Simulation summary

amorphous Si$_{40}$O$_{70}$ (SiOₓ, x = 1.75), reaction Si-O + HCl → Si-Cl + H-O of one molecule with one Si-O bond, at one 1.63 Å bond picked as typical, with the attacked Si bonded to 4 O, and the leaving O to 2 Si at an angle of 137° to the bond
functional: r²SCAN+rVV10
remark: not checked against measurements; the glass is a bond-switching model
energy of the molecule beside the bond before it reacts (relative to the free gas and the empty glass): -0.27 eV